Computed values

[HSE06 on r2SCAN geometries] am-InGaZnO4, Ga atom (bonded to 4 O at 1.82 to 1.87 Å) (the higher in coupling of 2 such), defect-free, quenched sample 7 (remark: such values missed their lab check; a learned potential made the glass; the sign means little, as η is near 1): quadrupole coupling C_Q of ⁷¹Ga = 15.8 MHz